Calculated properties

N2H4 adsorbed on Mo(110) precovered with 2.9 (CH3)3CN per nm², 1.75 nm² cell by RPBE//rev-vdW-DF2 (remark: the same calculation in rev-vdW-DF2 missed its lab check on clean surfaces; the clean surface's cell may differ in width) -> change in adsorption energy from the clean surface (positive if weaker) 1.22 eV
atomic H on O-precovered Ru(0001) (12.6 O/nm²), slab cell with a surface area of 1.59 nm² by rev-vdW-DF2 (remark: this method missed its lab check on clean surfaces; the clean surface's cell may differ in width) -> change in adsorption energy from the clean surface (positive if weaker) 0.51 eV